{"formula": "HfPdIn2", "sg": "P4/mmm", "xc": "r2SCAN+SOC", "ΔH_f [eV atom⁻¹]": -0.43}
{"formula": "Ti2NbMoN4", "sg": "P-6m2", "xc": "rev-vdW-DF2", "remark": "doubtful: it includes the strain energy of another functional's geometry", "ΔH_f [eV atom⁻¹]": -1.38}
{"formula": "tetragonal In4GeS3", "sg": "I4/mmm, no. 139", "xc": "PET-OMat-S (machine-learned potential)", "ΔH_f [eV atom⁻¹]": -0.30}
{"formula": "tetragonal Zn2FeY3", "sg": "P4/mmm, no. 123", "xc": "PBEsol", "ΔH_f [eV atom⁻¹]": -0.17}
{"formula": "orthorhombic ordered ZnS0.25Te0.75", "sg": "Pmm2, no. 25", "xc": "r2SCAN", "ΔH_f [eV atom⁻¹]": -0.63}
{"formula": "NaAuSe2", "sg": "C2/m", "xc": "vdW-DF", "remark": "doubtful: it relaxed to a cell whose proportions differ from the given one's by over 8%", "ΔH_f [eV atom⁻¹]": -0.47}
{"formula": "Pb2ZnSnTe4", "sg": "R-3m", "xc": "MACE-MPA-0 (machine-learned potential)", "ΔH_f [eV atom⁻¹]": -0.32}
{"formula": "tetragonal Cu2VZrGe4", "sg": "P4mm, no. 99", "xc": "LDA", "remark": "doubtful: it includes the strain energy of another functional's geometry", "ΔH_f [eV atom⁻¹]": -0.36}
{"formula": "tetragonal ordered GaAs0.75Sb0.25", "sg": "P-4m2, no. 115", "xc": "PET-OMAD-S (machine-learned potential)", "ΔH_f [eV atom⁻¹]": -0.25}
{"formula": "hexagonal InTi4MgN2", "sg": "P-6m2, no. 187", "xc": "MS-B86bl", "ΔH_f [eV atom⁻¹]": -0.96}
{"formula": "cubic ordered Mg0.25Cd0.75S", "sg": "P-43m, no. 215", "xc": "MACE-MPA-0 (machine-learned potential)", "ΔH_f [eV atom⁻¹]": -0.84}
{"formula": "rhombohedral NbAlMg2O6", "sg": "R3, no. 146", "xc": "PBEsol", "ΔH_f [eV atom⁻¹]": -2.84}